Calculated properties

Pd₁₄SbY (P4/mmm) by r²SCAN → volume per atom 15.8 Å³ per atom